DFT results

We ran r²SCAN+rVV10 on Ba4Sb2O (space group I4mm) and found that its mass per unit volume is 5.33 g/cc, its ΔE vs. competing phases is -66 meV per atom and its E_coh is 4.29 eV atom⁻¹.
When Ge1 K1 S5 Ta1 (space group P-1, No. 2) is calculated with r²SCAN+rVV10, the mass per unit volume is 3.90 g/cc, the ΔE vs. competing phases is -10 meV per atom and the E_coh is 4.58 eV atom⁻¹.
We ran r²SCAN+D4 on As2 H3 I4 N1 (space group P1, No. 1) and found that its mass per unit volume is 4.02 g/cc and its ΔE vs. competing phases is 80 meV per atom.
We ran r²SCAN on In7 Pt2 U1 (space group I4/mmm, No. 139) and found that its mass per unit volume is 10.31 g/cc, its ΔE vs. competing phases is -11 meV per atom, its E_coh is 3.86 eV atom⁻¹ and its density of states at the Fermi energy is 0.30 per eV per atom.
We ran r²SCAN on Mg1 Mn2 Ni8 Sc1 (space group P-4m2, No. 115) and found that its mass per unit volume is 7.15 g/cc, its ΔE vs. competing phases is 41 meV per atom, its E_coh is 4.38 eV atom⁻¹ and its density of states at the Fermi energy is 0.81 per eV per atom.
We ran GGA-PBE on HP-LaPtSn (no spin) and found that its mass per unit volume is 10.35 g/cc, its E_coh is 5.38 eV atom⁻¹ and its density of states at the Fermi energy is 0.32 per eV per atom.
Experiment gives TiF3 (R-3c) a density of 2.98 g/cm³. We ran r²SCAN+U on titanium trifluoride (space group C2/c, No. 15) and found that its mass per unit volume is 3.15 g/cc and its ΔE vs. competing phases is -182 meV per atom.
When Li1 N2 (space group P63/mmc, No. 194) is calculated with r²SCAN, the mass per unit volume is 2.06 g/cc, the ΔE vs. competing phases is -16 meV per atom, the E_coh is 4.00 eV atom⁻¹ and the density of states at the Fermi energy is 0.35 per eV per atom.
When potassium hexafluoroniobate (space group P-31c, No. 163) is calculated with r²SCAN, the mass per unit volume is 2.36 g/cc, the ΔE vs. competing phases is 14 meV per atom and the E_coh is 4.96 eV atom⁻¹.
We ran r²SCAN+U on Cl1 O7 Ra2 Si2 V1 (space group P4bm, No. 100) and found that its mass per unit volume is 5.73 g/cc and its ΔE vs. competing phases is 8 meV per atom.
We ran r²SCAN+rVV10 on Cs2 Po1 (space group Pnma, No. 62) and found that its mass per unit volume is 5.15 g/cc and its E_coh is 2.47 eV atom⁻¹.
We ran r²SCAN on Ge1 Ir1 Mn1 (space group Pnma, No. 62) and found that its mass per unit volume is 11.64 g/cc, its ΔE vs. competing phases is 7 meV per atom, its E_coh is 5.16 eV atom⁻¹ and its density of states at the Fermi energy is 0.22 per eV per atom.
As measured, MnO (cubic, Fm-3m) has a density of 5.37 g/cm³ (298 K). When manganese(II) oxide (space group Iba2, No. 45) is calculated with r²SCAN+U, the mass per unit volume is 4.24 g/cc and the ΔE vs. competing phases is 60 meV per atom.
We ran r²SCAN+U+rVV10 on Cl4 Fe2 O1 (space group Cmc21, No. 36) and found that its mass per unit volume is 2.94 g/cc and its ΔE vs. competing phases is 79 meV per atom.
We ran r²SCAN on Fe1 Gd3 O6 (space group Cmc21, No. 36) and found that its mass per unit volume is 7.47 g/cc, its ΔE vs. competing phases is 0 meV per atom and its E_coh is 6.62 eV atom⁻¹.
We ran r²SCAN on barium hexafluororhodate(IV) (space group R-3m, No. 166) and found that its mass per unit volume is 5.07 g/cc, its ΔE vs. competing phases is 5 meV per atom and its E_coh is 4.35 eV atom⁻¹.
When Li3 Ni2 O5 (space group C2/m, No. 12) is calculated with r²SCAN, the mass per unit volume is 4.49 g/cc, the ΔE vs. competing phases is 12 meV per atom and the E_coh is 4.44 eV atom⁻¹.
In the lab, Al1 La3 (hexagonal, P63/mmc) shows a density of 5.971 g/cm³ (X-ray density). We ran GGA-PBE on Al1 La3 (space group P4/mmm, No. 123) and found that its mass per unit volume is 5.70 g/cc, its ΔE vs. competing phases is 48 meV per atom, its E_coh is 4.19 eV atom⁻¹ and its density of states at the Fermi energy is 1.31 per eV per atom.
When Ce1 In1 Sc2 (space group P4/mmm, No. 123) is calculated with GGA-PBE, the mass per unit volume is 5.70 g/cc, the ΔE vs. competing phases is 81 meV per atom, the E_coh is 3.94 eV atom⁻¹ and the density of states at the Fermi energy is 2.10 per eV per atom.
We ran r²SCAN on TbRuAl4Ge2 (space group R-3m) and found that its mass per unit volume is 5.60 g/cc, its ΔE vs. competing phases is 66 meV per atom and its density of states at the Fermi energy is 0.17 per eV per atom.
When LiMgPd2 (space group Fm-3m) is calculated with GGA-PBE, the mass per unit volume is 6.82 g/cc, the ΔE vs. competing phases is -32 meV per atom, the E_coh is 3.25 eV atom⁻¹ and the density of states at the Fermi energy is 0.20 per eV per atom.
When chalcopyrite CuBSe2 (space group I-42d) is calculated with GGA-PBE, the mass per unit volume is 5.58 g/cc, the ΔE vs. competing phases is 15 meV per atom and the E_coh is 3.87 eV atom⁻¹.
In the lab, B2O3 (amorphous) shows a density of 1.8 g/cm³. In the lab, B2O3 (phase not stated) shows a cohesive energy of 6.467 eV per atom (heats of formation). When boron oxide (space group C2, No. 5) is calculated with r²SCAN, the mass per unit volume is 1.85 g/cc and the E_coh is 6.69 eV atom⁻¹.
We ran r²SCAN on Cu1 S2 Sc1 (space group P3m1, No. 156) and found that its mass per unit volume is 3.96 g/cc, its ΔE vs. competing phases is -30 meV per atom and its E_coh is 4.94 eV atom⁻¹.